DFT results

| Formula | Symmetry | System | Theory | Remark | Result |
|---|---|---|---|---|---|
| Ca4NiO6 | R-3c | F on O's site | r²SCAN with HSE06 band edges | further charges may be stable | number of unpaired electrons in the +1 charge state 0.00; number of unpaired electrons in the 0 charge state 1 |
| triclinic PtSi₃As₂ | P1, triclinic | point defect V(Si), crystallographic site 1a located at 0.19, 0.75, 0.84 | r²SCAN with HSE06 band edges | further charges may be stable | number of unpaired electrons in the 0 charge state 0.00; number of unpaired electrons in the -1 charge state 1; number of unpaired electrons in the -2 charge state 0.00 |
| monoclinic hafnium oxide | P2₁/c, monoclinic | (In(Hf)–F(O)) defect complex | DFT-HSE06 | - | donor level (0/+1) above Ev 0.32 eV; donor level (0/+1) below Ec 5.36 eV; transition level (-2/0) above Ev 5.24 eV; transition level (-2/0) below Ec 0.44 eV |
| cubic ordered In₀.₂₅Al₀.₇₅P | P4̄3m, cubic | point defect Pᵢ | r²SCAN with HSE06 band edges | further charges may be stable | PL FWHM (300 K, hole capture, initial charge -1) 0.29 eV |
| orthorhombic strontium orthostannate (010) surface | Cmce, orthorhombic | terminated by O over Sr, from the bulk band edges | DFT-HSE06 | - | IP 5.25 eV |
| Zn2TeSe | R3m | Se on Te's site, in the growth that favours it most | r²SCAN+rVV10 with HSE06 band edges | - | E_form (EF at midgap) 0.02 eV |
| olivine-type Mg₂SnSe₄ (121) surface | - | terminated by Se (out of 3 Se) over 2 Se (out of 3 Se) and Se, from the bulk band edges | r²SCAN+rVV10 | - | IP 6.46 eV |
| monoclinic Sb₂P₄O₁₃ | C2/c, monoclinic | - | DFT-HSE06 | - | calculated monolayer bandgap Eg 6.23 eV |
| rhombohedral strontium nitride bromide (101̄1) surface | R3̄m, rhombohedral | terminated by half a layer of Br over Sr | DFT-r2SCAN | - | E_surf 0.61 J m⁻² |
| beta′-AgZn | Pm-3m | (100) surface, ending in Ag over Zn and, on the other side, ending in Zn over Ag | DFT-r2SCAN | - | surface energy γ̄ (mean of top and bottom surfaces) 1.19 J m⁻²; mean tensile surface stress τ (in-plane average) 1.0 N/m |
| orthorhombic potassium gold sulfide KAuS₅ (010) surface | Ibam, orthorhombic | terminated by half a layer of K over AuS₂ | DFT-r2SCAN | - | change in distance of the outermost K atoms from the slab midplane on relaxation -0.66 Å |
| monoclinic ordered Hf₀.₅Zr₀.₅O₂ | Pc, monoclinic | (Ga(Hf)–Al(Zr)) defect complex, ordered arrangement of the alloy atoms | PBE0 | the host may rearrange around Al_Zr–Ga_Hf(+1); the host may rearrange around Al_Zr–Ga_Hf(0) | donor level (0/+1) above Ev 1.20 eV |
| β-gallium oxide | C2/m, monoclinic | (Mg(Ga)–Al(Ga)) defect complex | DFT-r2SCAN | - | binding energy (Al(Ga)× + Mg(Ga)× ⇌ (Al(Ga)-Mg(Ga))×, isolated defects minus complex) 0.04 eV; binding energy (Al(Ga)× + Mg(Ga)′ ⇌ (Al(Ga)-Mg(Ga))′, isolated defects minus complex) 0.02 eV |
| orthorhombic GeAsSe | Pnna, orthorhombic | - | r²SCAN+rVV10 | - | calculated band gap 1.81 eV |
| Sr3W2N6 | I4/mmm | (101) surface, ending in WN over N | DFT-r2SCAN | - | E_surf 1.00 J m⁻² |
| YSi3 | I4/mmm | (110) surface, ending in YSi2 over Si | DFT-r2SCAN | - | work function Φ 3.88 eV |